DFT results

Formula	Space group	System	Functional	Remark	Result	lab value
InPt2ScSr	I-4m2	mercury-on-indium substitution, substitution level 1/5	HSE12s	-	electronic DOS in a window of about ±0.4 eV centered on the Fermi energy 0.500 states/eV per atom	-
W2NbTaS8	P-6m2	-	optB86b-vdW	-	electronic DOS in a window of about ±0.4 eV centered on the Fermi energy 0.357 states/eV per atom	-
CoRh	I41/amd	-	r2SCAN	doubtful	incompressibility 222 GPa	-
IrMgRbCl6	P312	-	SevenNet-l3i5 (machine-learned potential)	-	incompressibility 23 GPa	-
AlMn(100) surface	Pmma	8.5 Å slab	PBEsol+DMFT	-	calculated band gap 0.0 eV	-
SnInSb	P3m1	-	optB88-vdW	doubtful	electronic DOS in a window of about ±0.4 eV centered on the Fermi energy 0.473 states/eV per atom	-
ordered MoSe1.5Te0.5	P2/m	nanosheet, 3 ML	HSE06+D3	-	energy of cleavage 0.4 J m-2	-
Ni2Ta3Ru3	P4mm	-	r2SCAN	-	lattice parameter along the a axis 3.870 angstrom; lattice constant c 7.739 angstrom; ρ_calc 13.80 g/cc; mean NN distance 2.641 angstrom; mean nearest-neighbour (NN) distance of tantalum for a coordination number of 12 2.790 angstrom	-
Ge2BiSb3Te8	Pm	-	rev-vdW-DF2	-	cell volume per atom 31 Å³/atom	-
PtU(11-20) surface	R-3m	8.5 Å slab	r2SCAN	doubtful: the cell isn't fully relaxed	calculated band gap 0.0 eV	bulk PtU (phase not stated): band gap 0 eV (a metal, no gap)
Bi2Rh3S2	R-3m	manganese-on-rhodium substitution, substitution level 1/12	HSE06	-	electronic DOS in a window of about ±0.4 eV centered on the Fermi energy 0.287 states/eV per atom; near-EF spin polarization -9.69 %; highest spin moment of any atom 4.015 μB	-
A15 SnTa3	-	sodium-on-tantalum substitution, substitution level 1/24	r2SCAN	-	electronic DOS in a window of about ±0.4 eV centered on the Fermi energy 0.816 states/eV per atom	-
Pt2EuSi2	C2/m	arsenic-on-silicon substitution, substitution level 1/12	r2SCAN	-	substitution energy E_sub 0.3 eV	-
ScZnIn2	-	(001) film, about 7 Å thick ({0001} on the underlying hexagonal axes), with Mg for the outermost In	HISS+SOC	-	calculated band gap 0.0 eV	-
BiSr2SbO2Te3	Cm	-	HSE06	-	E_form -1.4 eV/atom	-
ScYLa2O6	R3	barium-on-lanthanum substitution (site 2 of 2), substitution level 1/6	HSE06	-	substitution energy E_sub 5.0 eV	-